{"formula": "α-cristobalite SiO2(101) with 4.9 single silanols per nm²", "case": "etch step (*O)3SiF + HF(g) + NH3(g) → (*O)2SiF2 + *OH + NH3(g) (HF breaking the Si-O back bond, with NH3 as the proton's relay), 1.63 nm² cell", "xc": "RPBE//r²SCAN+rVV10", "remark": "r2SCAN+rVV10 missed its lab check on barriers", "activation energy from the adsorbed state [eV]": 1.43, "transition-state energy relative to the separated reactants [eV]": 0.43, "backward barrier from the adsorbed product state [eV]": 0.15}